DFT results

When Ti substituting for Sc in ScRh3B [Pm-3m] (25% Ti) is calculated with PBEsol, the near-Fermi-level density of states (DOS, window half-width ≈ 0.4 eV) is 0.456 states/eV per atom.
When the V_{Zn}⁰ defect in cubic PbZn [Pm3̄m, no. 221] (32-atom simulation cell) is calculated with PBE (remark: doubtful), the near-Fermi-level density of states (DOS, window half-width ≈ 0.4 eV) is 0.457 states/eV per atom.
When the Zr_{Hf} defect in tetragonal ordered Hf₀.₂Ti₀.₈N [I4/m, no. 87] (25% Zr-doped) is calculated with TPSS, the near-Fermi-level density of states (DOS, window half-width ≈ 0.4 eV) is 0.433 states/eV per atom.
When the Mg_{Ag} defect (next to 2 Ag, 6 Mo and 4 Pt) in monoclinic ordered W₀.₅Mo₁.₅PtAg [Pm, no. 6] (25% Mg-doped) is calculated with PBE, the near-Fermi-level density of states (DOS, window half-width ≈ 0.4 eV) is 0.796 states/eV per atom.
When alpha-pentatantalum trisilicide [I4/mcm, no. 140] is calculated with PBEsol, the near-Fermi-level density of states (DOS, window half-width ≈ 0.4 eV) is 0.364 states/eV per atom.
When rhombohedral CdPbTe₂ [R3̄m, no. 166] is calculated with PBE, the near-Fermi-level density of states (DOS, window half-width ≈ 0.4 eV) is 0.143 states/eV per atom.
When Cl substituting for O (next to 1 Hf and 1 Ta) in Ba2HfTaO6 [P4/mmm] (1 in 18) is calculated with LDA, the near-Fermi-level density of states (DOS, window half-width ≈ 0.4 eV) is 0.197 states/eV per atom.
We ran MS2 on Nb6AlGa [Pm-3] and found that its near-Fermi-level density of states (DOS, window half-width ≈ 0.4 eV) is 1.232 states/eV per atom.
When tetragonal Cu₂LaSi₂ [I4/mmm, no. 139] is calculated with r²SCAN, the near-Fermi-level density of states (DOS, window half-width ≈ 0.4 eV) is 0.262 states/eV per atom.
We ran PBEsol on the V_{C}⁰ defect in rock-salt tantalum monocarbide (32-atom simulation cell) and found that its near-Fermi-level density of states (DOS, window half-width ≈ 0.4 eV) is 0.322 states/eV per atom.
We ran optB88-vdW on MoPt2-type Pt₂W and found that its near-Fermi-level density of states (DOS, window half-width ≈ 0.4 eV) is 0.510 states/eV per atom.
We ran PBEsol on tetragonal Al₄C₄Th [I4/m, no. 87] and found that its near-Fermi-level density of states (DOS, window half-width ≈ 0.4 eV) is 0.129 states/eV per atom.
We ran r²SCAN on CoNi3Si8 [Pm-3m] (remark: doubtful) and found that its near-Fermi-level density of states (DOS, window half-width ≈ 0.4 eV) is 0.138 states/eV per atom.
We ran PBE on the V_{Co}⁰ defect in 2H-barium cobaltate [P6₃/mmc, no. 194] (30-atom simulation cell) and found that its near-Fermi-level density of states (DOS, window half-width ≈ 0.4 eV) is 0.457 states/eV per atom, its spin polarization near the Fermi level is -78.19 %, its net spin magnetization integrated over the cell is 9 μB and its maximum spin magnetic moment on a single atom is 1.334 μB.
We ran PBEsol on TaV2Co6Ni3 [R-3m] and found that its near-Fermi-level density of states (DOS, window half-width ≈ 0.4 eV) is 0.833 states/eV per atom, its spin polarization near the Fermi level is -18.24 %, its maximum spin magnetic moment on a single atom is 0.424 μB and its ΔE_mix vs. R3̄m VCo₂Ni and R3̄m TaCo₂Ni is 15.52 meV atom⁻¹.
When the Hf_{Ti} defect in hexagonal CPbTi₂ [P6₃/mmc, no. 194] (on 1 of 16 sublattice sites) is calculated with PBEsol, the near-Fermi-level density of states (DOS, window half-width ≈ 0.4 eV) is 0.529 states/eV per atom.